Calculated properties

bare amorphous InGaZnO4, N atom (bonded to 2 H and C, and to Zn of the surface; donating an H bond to O) of intact adsorbed aniline, coverage 0.86 per nm²; r2SCAN ΔSCF on r2SCAN+rVV10 geometries (remark: not checked against measurements; one small patch, and a learned potential made the glass); shift in nitrogen 1s binding energy from that of nitrogen bonded to 2 H and C in gaseous aniline: 1.15 eV; initial-state part of the N 1s shift (relative to N bonded to 2 H and C in gaseous aniline): 2.55 eV; final-state (screening) part of the N 1s shift (relative to N bonded to 2 H and C in gaseous aniline): -1.40 eV
wurtzite AlN in P63mc, vacancy of N next to interstitial H, charge 0, atom: N with 4 Al at 1.86 to 1.90 Å, 2.3 Å from the defect; r2SCAN ΔSCF (remark: such values missed their lab check); N 1s core-level shift relative to the perfect crystal: -0.26 eV; initial-state N 1s binding-energy shift with respect to the pristine crystal: -0.22 eV; final-state contribution to the N 1s core-level shift relative to the perfect crystal: -0.04 eV
silanol-terminated SiO$_{2}$ (α-cristobalite, (101) face) with 4.9 single ≡Si–OH sites per nm², N atom (in C12H34N4Zr; bonded to 2 C and Zr; one of 2 alike) of reacted Zr(NEtMe)4 (turned into C12H34N4Zr (with H2 from the slab, on O)), surface concentration Γ = 0.61 nm⁻²; HSE06 ΔSCF on r2SCAN+rVV10 geometries (remark: not checked against measurements; other products may be lower); N 1s core-electron binding energy shift ΔCEBE relative to N with 2 C and Zr as bonded neighbours in Zr(NEtMe)4 vapour: 1.02 eV
wurtzite GaN in P63mc, interstitial Ga, charge +3, atom: N with 5 Ga at 1.95 to 2.14 Å, 1.9 Å from the defect; HSE06 ΔSCF on r2SCAN geometries (remark: such values missed their lab check); N 1s core-level shift relative to the perfect crystal: 1.82 eV